Computed values

surface reaction HfH(ads) → Hf(ads) + H(ads) on Hf/N-terminated HfN(100)
functional: rev-vdW-DF2
remark: the program warned about an electronic state
transition-state Hf–H bond length for the bond being broken: 3.39 Å
magnitude of the TS imaginary frequency with the slab atoms held fixed: 338 cm⁻¹
Q_ads^TS (Bader, net): -0.28 e
zero-point energy contribution to the forward activation barrier: -0.06 eV